According to PBE0-D3(BJ)/SMD//B3LYP-D4 with no outer waters and a literature proton hydration energy, the deprotonation of aqueous C4H5O5⁻ to give C4H4O5²⁻ and H⁺ (ligand, in any protonation state: L-malate) (remark: the same calculation in ωB97M-V/SMD missed its lab check; the method's mean absolute error on like measurements is 3.8 log units) has an acid ionization constant (pK_a) at 25 °C of 9.0.
At the DD-PBE0 on HSE06 geometries level, a nearest-neighbor H_i–Al_Hf pair in HZO (HfZrO4) (space group Pc) (polar orthorhombic phase, Hf and Zr in alternate (001) planes, charge +1, spin 1/2, about C1 symmetry, nucleus: Al with 6 O at 1.86 to 2.14 Å and 1 H at 2.13 Å, part of the defect, 2.14 Å from the atom with the most spin) (remark: a lower, rearranged state exists) shows a ²⁷Al CQ of 4.43 MHz and a spin density integrated over the atom's Voronoi cell of -0.005 electrons.
At the r2SCAN level, the P_Si–H complex near the interface between SiO2 and the polar faces of 4H-SiC (0.8 Å into the 4H-SiC from interface 1, the Si face, (0001), of 4H-SiC against SiO2) (remark: one site in one model; its depth differs with its charge; not checked against measurements) shows a dissociation energy to interstitial H 7.0 Å inside the 4H-SiC, Fermi level at the bottom of the 4H-SiC conduction band of 1.19 eV.
At the HSE06-D3(BJ)//r2SCAN+rVV10 level, the reaction H* + H* → H2(g) (recombinative desorption) at two neighbouring top atoms (Ga-H and Ga-H) on H-covered GaN(0001), with one Sc atom in the nearest like top site that isn't bonded to the site (H on three top atoms in four, 1.05 nm² cell) (remark: r2SCAN+rVV10 missed its lab check on barriers; the saddle may be that of another motion) shows an activation barrier relative to an intermediate of 3.25 eV and an activation energy of the reverse reaction starting from an intermediate of 0.11 eV.
According to LAK on r2SCAN geometries, Sb-substituted Si3Ge (P-4m2, 1.56% of Ge atoms replaced, dopant density 1.9×10²⁰ cm⁻³) (ordered alloy, periodic array of neutral dopants, at the undoped r2SCAN lattice, no spin-orbit coupling) (remark: not checked against measurements) has a v_doped/v_undoped (band velocity at the Fermi surface, supercell folding corrected) of 1, a retained spectral weight (unfolded band, Fermi surface) of 97 %, a projection of the band onto Sb atoms at the Fermi surface of 2.3 % and a site-projected band weight at the Fermi surface (replaced atom, before doping) of 0.6 %.
According to r2SCAN ΔSCF on r2SCAN+rVV10 geometries, a Cl atom (in CH3Cl3Ta; bonded to Ta; accepting an H bond from O; one of 3 alike) of the adsorbed product of the step O-TaCl4* + AlMe3 → O-TaMeCl3* + AlMe2Cl (earlier: TaCl5 binds at O-H and loses Cl as HCl) on α-cristobalite SiO2(101) with 4.9 Q³ silanols/nm² (coverage 0.61 per nm²) (remark: not checked against measurements; the product may have lower forms) has a Cl 2p3/2 binding energy shift with respect to the mean Cl bonded to Ta in the free TaCl5 molecule (5 atoms) of -1.00 eV, an initial-state effect on the chlorine 2p3/2 binding-energy shift with respect to Cl bound to Ta in gas-phase TaCl5, an average over 5 such atoms of -0.41 eV and a CLS_FS of Cl 2p3/2 with respect to Cl bonded to Ta in gaseous TaCl5, a mean over 5 such atoms of -0.59 eV.
At the rev-vdW-DF2 level, an ordered monolayer of the amine C10H6F17N (R-NH2 → RNH2*, R = 1H,1H,2H,2H-perfluorodecyl) on bare tetragonal SrTiO3(001), TiO2-ended (3.3 molecules per nm², 1 per cell) shows a N_gauche in the tails of 0 per cell, an average number of bonds to the surface of 1 per molecule and an adsorbate–surface N–Ti bond length of 2.25 Å.
At the r2SCAN with a full core hole level, an O atom (neighbours In at 2.08 Å (which has 5 O), In at 2.12 Å (5 O), In at 2.12 Å (6 O); 2.32 Å from the defect) at an O vacancy (charge +2; the missing O was bonded to 3 In and 1 Ga; nearest metals In at 2.4 Å, In at 2.5 Å, In at 2.5 Å, Ga at 2.5 Å and Ga at 3.2 Å) in amorphous oxide with a metal composition of In:Ga:Zn = 1:4:1 (remark: such values missed their lab check; a learned potential made the glass; includes a lasting rearrangement of the glass) shows an O K-edge XANES onset shift (same atom, with defect minus without) of -0.69 eV and an O K-edge NEXAFS centroid shift referenced to the same atom without the defect of -0.31 eV.
At the TASK on r2SCAN geometries level, rutile GeO2 (P42/mnm) containing 2.2×10²¹ cm⁻³ substitutional Ta on Ge sites (6.25% site fraction) (periodic array of neutral dopants, at the undoped r2SCAN lattice, no spin-orbit coupling) (remark: not checked against measurements) shows a band centre of the majority-spin Ta d states in the conduction band above the VBM of 5.41 eV, a bottom of the majority-spin tantalum d band within the conduction band above the valence-band edge of 5.02 eV, a top of the majority-spin Ta d level in the conduction band above the valence band edge of 5.69 eV, a majority-channel occupation of the conduction-band Ta d level of 0.0 % and a PDOS weight on Ta of the majority-spin Ta-d conduction-band level of 69 %.
According to HSE06, a nearest-neighbor C_i–Mg_Si pair in 4H-silicon carbide (space group P63mc) (4H polytype, charge -1, spin 1/2, on the quasi-cubic site of Si, about Cs symmetry, nucleus: C with 3 Si at 1.82 Å and 1 Mg at 2.05 Å, 2.95 Å from the atom with the most spin, mean of 2 alike) has a smallest-magnitude principal component of the carbon-13 HFC tensor of 6.47 MHz, a middle principal component of the carbon-13 HFC tensor (ordered by magnitude) of 6.68 MHz, a principal ¹³C hyperfine coupling constant of largest magnitude of 10.6 MHz and a core-polarization contribution to the ¹³C isotropic hyperfine coupling constant of -0.85 MHz.
According to optB88-vdW//rev-vdW-DF2, the dissociation of adsorbed CHC(C)N into adsorbed CHCC and N on the Co/Si-terminated CoSi2(110) surface (remark: not checked against measurements) has a reaction energy at infinite separation of the adsorbed species of 0.80 eV.
At the DD-PBE0 on HSE06 geometries level, a nearest-neighbor Si_Zr–Nb_Zr pair in monoclinic zirconia (space group P21/c) (charge 0, spin 1/2, about C1 symmetry, nucleus: Zr with 7 O at 2.03 to 2.31 Å, 3.94 Å from the atom with the most spin) (remark: not checked against measurements) shows an e²qQ/h (⁹¹Zr) of 31.0 MHz.
According to HSE06 ΔSCF on r2SCAN+rVV10 geometries, an O atom (in HO2; bonded to H and O, and to Ga of the surface; donating an H bond to N) of reacted H2O2 (split into HO2 (on Ga) and H (on N)) on bare, unpassivated (10-10) GaN (coverage 1.01 per nm²) (remark: not checked against measurements; other products may be lower; less sure, as electrons probably drifted into a level that the hole pulls down) has an O 1s CLS vs. gaseous H2O2 (O site bonded to H and O) of -2.19 eV.
At the r2SCAN on HSE06 geometries level, a Cd_Si center in zinc-blende GeSi (space group F-43m) (an ordered alloy, charge -1, spin 1/2, about Cs symmetry, nucleus: Si with 4 Ge at 2.40 Å, 5.95 Å from the atom with the most spin, mean of 2 alike) (remark: sensitive to the k-mesh) shows a spin density integrated over the atom's Voronoi cell of 0.016 electrons.
At the r2SCAN level, an O atom (bonded to 2 In and 1 Ga; 2.87 Å from the defect) at an O vacancy holding two H (charge +2; as one H on metal and a hydroxyl; the missing O was bonded to 3 Ga; nearest metals Ga at 1.9 Å, Ga at 2.0 Å, Ga at 2.4 Å, In at 3.3 Å and Ga at 3.3 Å) in amorphous In-Ga mixed oxide with a molar In-to-Ga ratio of 1:1 (remark: not checked against measurements; a learned potential made the glass; without the cell's charged background, about 0.2 eV higher per unit of positive charge; with the core hole its sign may differ) shows an initial-state chemical shift of the O 1s binding energy from its mean in the defect-free film of 0.20 eV and an initial-state O 1s core-level binding energy shift relative to the same atom in the defect-free structure of 0.27 eV.
At the RPBE on r2SCAN geometries level, Os in solid solution in titanium disilicide (TiSi2) (space group Cmcm) (rich limits set by the pure elements or spontaneous vacancies, ignoring other compounds) (remark: not checked against measurements) shows an activation energy for interstitial diffusion at equilibrium under Ti-rich conditions, referenced to the most stable site of 4.82 eV and an activation energy for interstitial diffusion at equilibrium under Si-rich conditions, referenced to the most stable site of 4.14 eV.
At the PBEsol with a finer k-mesh on r2SCAN+rVV10 geometries level, FE HfO2(001) (Pca2_1) between Si-terminated WSi2(001) plates with no voltage across them (8 cation planes thick, tetragonal WSi2 strained to fit the film, abrupt single-domain model, polarization counted from cubic fluorite, polarized from bottom to top, with one O moved from the film's outermost layer into the electrode at the top interface, one per 52 Å², neutral cell) (remark: the same calculation in r2SCAN+rVV10 missed its lab check) shows an O transfer energy from the film into the electrode of 4.17 eV.
At the HSE06 level, oxygen vacancy near the Al2O3/Si(001) interface (6.7 Å into the amorphous Al2O3 from interface 2, the lower (001) face of Si against Al2O3, at a site bonded to 3 Al) (remark: one site in one model) shows a net spin polarization N↑ − N↓ in charge state +1 of 1 Bohr magnetons, a d_min(Al–Al) across the vacancy, q = +1 of 2.97 Å and a largest atomic Hirshfeld spin population, on Al, charge state +1 of 0.39 Bohr magnetons.
At the HSE06 level, a nearest-neighbor v_Ga–N_O pair in β-gallium oxide (on the Ga site with 4 O neighbours at a mean 1.84 Å and the O site with 3 Ga neighbours at a mean 1.87 Å, net spin 1 μB at charge -1 and 0 μB at charge -2, in a metastable form at charge -2) (remark: one charge is never the lowest (negative U); the host also self-traps holes; such energies were too low in their lab check) shows an Eem for hole capture at q = -2 (vertical, if radiative) of 2.13 eV.
At the r2SCAN+rVV10 level, the band of the Mo-F stretch of F bonded to Mo and Ru (mixed with the skeletal bend at Mo bonded to five F and three Ru; skeletal bend at Ru bonded to F and 9 Ru; the lower in wavenumber of 2 such; one mode per cell) at the reacting site after the step MoF6 → MoF5* + F* on uncovered (0001) face of ruthenium (1.0 nm² cell) (remark: not checked against measurements; the product may have lower forms) shows an infrared band strength per cell for out-of-plane polarisation of 1.3 km/mol.
According to LAK on r2SCAN geometries, a Ga atom (bonded to 5 O; 2.38 Å from the defect) at interstitial H (charge +1; as a hydroxyl; nearest metals Ga at 2.4 Å, Ga at 2.5 Å, In at 2.7 Å, Ga at 2.9 Å and Ga at 3.0 Å) in amorphous oxide with a metal composition of In:Ga:Zn = 2:3:1 (remark: such values missed their lab check; a learned potential made the glass) has a ⁷¹Ga NMR quadrupolar coupling parameter C_Q of -8.0 MHz.
According to HSE06, a Ca_Y center in cubic yttrium oxide (charge 0, spin 1/2, on the Y site with 6 O at a mean 2.28 Å, about C1 symmetry, nucleus: O with 3 Y at 2.30 to 2.53 Å and 1 Ca at 2.52 Å, with the most spin) (remark: a lower, rearranged state exists) has an isotropic hyperfine interaction with the oxygen-17 nucleus of -36.1 MHz, an A_dip(¹⁷O) (A∥ = A_iso + 2A_dip) of -116 MHz, a ¹⁷O quadrupole coupling constant of -14.9 MHz, an EFG asymmetry (Vxx − Vyy)/Vzz of 0.05, a spin density integrated over the atom's Voronoi cell of 0.796 electrons and an integrated s spin density inside the atomic PAW sphere of 0.010 electrons.
At the r2SCAN level, cleavage fracture along a (111) sheet of Fe_i defects in silicon (Si) (space group Fd-3m) (1.95 Fe per nm² or 1 per 4 primitive cells of the plane, neutral cell, cut between atomic planes 2.36 Å apart) shows a maximum local magnetic moment at a rigid opening of 2.2 Å of 3.10 Bohr magnetons and a largest magnetic moment on any atom after complete rigid separation of 3.14 Bohr magnetons.
According to B3LYP-D4/C-PCM, the intermediate in the aqueous cleavage of the Si-O bond of Si(CH3)(OH)2-OSiH3 (a cluster model of a low-k organosilicate) by H3PO4 (4 further explicit waters, etchant at 1 mol/L, associative path; at this point: adduct) has an internuclear distance of the scissile Si–O bond to the leaving group of 1.730 Å.
According to r2SCAN molecular dynamics, the recoil ejection of ZnCl from the surface of initially clean a-InGaZnO4 carrying 6.0 HCl per square nanometre (kick along the outward normal to the group ZnCl as a whole, which has 1 Zn-O and 2 Zn-Cl bonds to the surface and whose Zn lies 1.76 Å below the highest atom, 1.16 nm² cell at 0 K, one trajectory after a recoil of 4.814 eV, the departing fragment being the kicked atoms with any ligands that hung on them, less any that have broken away) (remark: may be off, as the trajectory didn't conserve energy well; a learned potential made the glass) has a restoring (binding) force on the ejecting fragment at 181.3 fs of 1.12 eV/Å and a restoring (binding) force on the ejecting fragment at 245.8 fs of 0.28 eV/Å.
At the HSE06 level, the Si vacancy plus 2 H near the interface of SiO2 on Si(001), structural model 2 (2.7 Å into the Si from interface 1) (remark: one site in one model; includes a wider rearrangement of the stack; not checked against measurements) shows a binding energy (positive if bound) relative to 2 separate atoms of interstitial H 7.0 Å into the Si (Fermi level at the VBM of Si) of 3.10 eV, a binding energy (positive if bound) relative to 2 separate atoms of interstitial H 7.0 Å into the Si (Fermi level at mid-gap of Si) of 4.30 eV and a binding energy (positive if bound) relative to 2 separate atoms of interstitial H 7.0 Å into the Si (Fermi level at the CBM of Si) of 3.50 eV.
According to ωB97M-V/SMD//B3LYP-D4, Ti–O bond cleavage by F⁻ in the titanium silicate cluster model TiF3-OSi(OH)3 in aqueous solution (3 further explicit waters, etchant at 1 mol/L, a path on which the metal first binds the new group) (remark: this method missed its lab check; the metal has fewer neighbors than in many solids, so may react far more easily than its film; the metal may hold too few waters; ωB97M-V's barriers on metals are below measured ones; forms with a further bridge, which can be much lower, were left out) has a ΔE‡_elec(gas) contribution to ΔG‡ (25 °C) of 84.1 kJ mol⁻¹, a solvation part of ΔG_act (continuum model, T = 25 °C) of -33.6 kJ mol⁻¹, a zero-point component ΔE_ZPE of the Gibbs activation energy at 25 °C of -11.7 kJ mol⁻¹, a thermal enthalpy term ΔH‡_therm of the Gibbs energy of activation at 25 °C of -0.4 kJ mol⁻¹ and an entropy term (-TΔS) of the free energy barrier at 25 °C of -0.1 kJ mol⁻¹.
According to HSE06 on r2SCAN geometries, an O atom (bonded to 4 In; 2.45 Å from the defect) at interstitial H (charge -1; as H on metal; nearest metals In at 1.8 Å, In at 2.1 Å, In at 2.3 Å, In at 2.8 Å and In at 3.5 Å) in amorphous In-Ga mixed oxide with a molar In-to-Ga ratio of 3:1 (remark: such values missed their lab check; a learned potential made the glass; usually not the lowest form at this charge; the sign means little, as η is near 1) has a nuclear quadrupole coupling constant C_Q of ¹⁷O of 1.60 MHz.
At the PBEsol level, randomly placed I atoms on Ir sites in Ir (space group Fm-3m) (5.8 per 100 lattice sites) shows a density of states at the Fermi level of 0.94 states/(eV atom).
At the optB88-vdW//rev-vdW-DF2 level, the forward step from cyclo[CCH2CH2CHCHCH2CH2CH]* to cyclo[CCH2CHCHCHCH2CH2CH]* + H* on the Al/Cu-terminated (101) surface of θ-CuAl2 (remark: the same calculation in rev-vdW-DF2 missed its lab check) shows a forward activation barrier from the adsorbed reactant of 0.97 eV.
At the binary-encounter-Bethe (BEB) theory on G0W0 levels//ωB97X-D3(BJ) level, gaseous LaMe3 (name: trimethyllanthanum) (remark: not checked against measurements) shows a total electron impact ionisation cross-section at 10 eV of 1.17 Å², a total electron impact ionisation cross-section at 12 eV of 2.47 Å², a total electron impact ionisation cross-section at 15 eV of 5.17 Å², a total electron impact ionisation cross-section at 20 eV of 9.17 Å², a total electron impact ionisation cross-section at 30 eV of 14.3 Å² and a total electron impact ionisation cross-section at 50 eV of 17.8 Å².
At the RPBE on rescaled rev-vdW-DF2 geometries level, atomic F on the Mo(100) surface (1.3 F atoms/nm², most stable site) (remark: the same calculation in rev-vdW-DF2 missed its lab check on pure metals) shows a ΔE_ads(F) referenced to HF(g) − ½ H2(g), exothermic negative of -1.43 eV.